Calculated properties

Task: estimate the HSE06 hybrid DFT result for the (11-20) surface of Zr3NbC2N2 [P-6m2] (6.3 Å film).
Answer: work function 3.50 eV

Q: What does r2SCAN meta-GGA give for rhombohedral Al6AuLa2Ge4(10-11) [R-3m] (film thickness 3.7 Å)?
A: The work function is 4.22 eV.

Q: What does HSE06 hybrid DFT give for tetragonal BiSrBaF2(100) [I4mm] (film thickness 6.2 Å)?
A: The work function is 2.71 eV.

Q: What does DFT-LDA give for the (110) surface of Mg4AgIn5 [P4/mmm] (9.1 Å film)?
A: The work function is 3.93 eV.

Q: What does r2SCAN meta-GGA give for the (001) surface of TaV2N [C2/m] (5.6 Å film) (remark: doubtful)?
A: The work function is 3.68 eV.

Task: estimate the HSE06 hybrid DFT result for the (100) surface of Mg3Pt7 [C2/m] (20.8 Å film).
Answer: work function 4.15 eV

Task: estimate the r2SCAN meta-GGA result for hexagonal Ga5PtSc3(10-10) [P-62m] (film thickness 22.9 Å).
Answer: work function 3.79 eV

Q: What does HSE06 hybrid DFT give for the (010) surface of Nb2WTiO8 [Cmmm] (10.3 Å film)?
A: The work function is 4.00 eV.

Task: estimate the DFT (PBEsol) result for hexagonal Sn(0001) [P6_3/mmc] (hydrogen-terminated film, 15.1 Å thick).
Answer: work function 4.46 eV

Task: estimate the TASK result for rhombohedral SnGaCu(10-11) [R-3m] (film thickness 11.0 Å).
Answer: work function 4.11 eV

Q: What does rev-vdW-DF2 give for tetragonal Ni2YbGe2(100) [I4/mmm] (film thickness 8.0 Å)?
A: The work function is 4.38 eV.

Q: What does DFT (PBEsol) give for tetragonal Pt7ZrGe2(100) [I4/mmm] (film thickness 4.0 Å)?
A: The work function is 4.92 eV.

Q: What does HSE06 hybrid DFT give for cubic PdPtSc2(110) [Fm-3m] (film thickness 6.9 Å)?
A: The work function is 3.69 eV.

Q: What does r2SCAN+D3(BJ) give for monoclinic Ti4C2O(001) [C2/m] (film thickness 13.9 Å)?
A: The work function is 4.52 eV.

Q: What does r2SCAN meta-GGA give for Ag(311) (film thickness 4.9 Å)?
A: The work function is 4.15 eV.
As measured, Ag (Fm-3m) has a work function of 4.6 eV.

Task: estimate the DFT (PBEsol) result for O3-type TiNaS2(11-20) (film thickness 10.4 Å).
Answer: work function 3.63 eV

Task: estimate the DFT-LDA result for monoclinic InCuPd4(100) [C2/m] (film thickness 12.5 Å).
Answer: work function 4.69 eV

Task: estimate the HSE06 hybrid DFT result for tetragonal NiPd2VGe2(001) [P-4m2] (film thickness 6.6 Å) (remark: doubtful).
Answer: work function 4.76 eV

Q: What does r2SCAN+SOC give for monoclinic Ge2SnTe4(110) [C2/m] (film thickness 3.9 Å) (remark: doubtful)?
A: The work function is 4.65 eV.

Task: estimate the r2SCAN meta-GGA result for the (110) surface of TiNbMoZn [P4mm] (9.2 Å film).
Answer: work function 4.59 eV

Q: What does BEEF-vdW give for a thin (110)-oriented layer of BiAgMg (roughly 12 Å in thickness, outermost Ag sites occupied by Cu) (remark: doubtful)?
A: The work function is 4.23 eV.

Q: What does DFT (PBEsol) give for the (11-20) surface of La2AuZnSi2 [P-6m2] (8.5 Å film)?
A: The work function is 3.65 eV.

Q: What does r2SCAN+SOC give for a free-standing 2D crystal of ReWS3Se (remark: doubtful)?
A: The work function is 4.64 eV.

Task: estimate the r2SCAN meta-GGA result for tetragonal Al4RhIr3(100) [I4/mmm] (film thickness 10.6 Å).
Answer: work function 5.08 eV

Task: estimate the r2SCAN meta-GGA result for a (001) film of SrCuSn2 (about 9 Å thick, with Al for the outermost Sn).
Answer: work function 3.63 eV

Task: estimate the r2SCAN+D3(BJ)-ATM result for the (100) surface of Sr2Pd [I4/mcm] (11.1 Å film).
Answer: work function 2.37 eV

Q: What does optPBE-vdW give for tetragonal PdCoZr4(110) [P4/mcc] (film thickness 9.1 Å)?
A: The work function is 3.44 eV.

Q: What does HSE06 hybrid DFT give for the (010) surface of In5P2Sb3 [Immm] (5.8 Å film)?
A: The work function is 4.86 eV.

Task: estimate the HISS result for orthorhombic Sn2Ni(010) [Pnma] (film thickness 4.0 Å).
Answer: work function 4.71 eV

Task: estimate the rev-vdW-DF2 result for monoclinic FeAs4(001) [C2/m] (film thickness 18.6 Å).
Answer: work function 4.95 eV

Q: What does r2SCAN+D3(BJ) give for trigonal RuV2(10-10) [P-3m1] (film thickness 10.7 Å)?
A: The work function is 3.92 eV.

Q: What does WC give for the (001) surface of Hf4AuS8 [F-43m] (15.6 Å film)?
A: The work function is 4.67 eV.